Computed values

* amorphous InGaZnO4, O atom (bonded to 2 Ga and 1 Zn at 1.82 to 2.10 Å), defect-free, quenched sample 2: HSE06 on r2SCAN geometries (remark: such values missed their lab check; a learned potential made the glass) ¹⁷O C_Q 4.94 MHz